| crystal | space group | functional | result |
|---|---|---|---|
| LiZrPdTl | F-43m | DFT-r2SCAN | atomic volume 18 Å3/atom |
| Ni5CoS8 | F-43m | DFT-HSE06 | calculated band gap 0.0 eV |